Simulation summary

H-covered Si(111) (one H on each first-layer Si) after incorporating 5.2 HCl units per nm² of surface, recoil ejection of SiCl3 from the surface, 1.15 nm² cell, 0 K, initial velocity along the outward normal given to the whole SiCl₃ unit, which is anchored by 1 Si-Si bond and whose Si sits 1.72 Å below the top atom; PBEsol on r2SCAN geometries (remark: the same calculation in r2SCAN missed its lab check on differences between elements' cohesive energies); neutral SiCl₃ removal energy at frozen geometry 3.21 eV